DFT results

With LAK on r2SCAN geometries, we obtain for a Zn atom (bonded to 4 O; 2.59 Å from the defect) at interstitial H (charge -1; as a hydroxyl; nearest metals Ga at 2.4 Å, Zn at 2.6 Å, In at 3.0 Å, Ga at 3.1 Å and Ga at 3.5 Å) in amorphous phase of In-Ga-Zn-O with 1:2:1 cation stoichiometry (remark: such values missed their lab check; a learned potential made the glass; it may ionize in a larger cell; metals trap two of the electrons, and in HSE06 such forms are almost never as stable as charge +1) a ⁶⁷Zn NQCC (C_Q) of -27.5 MHz.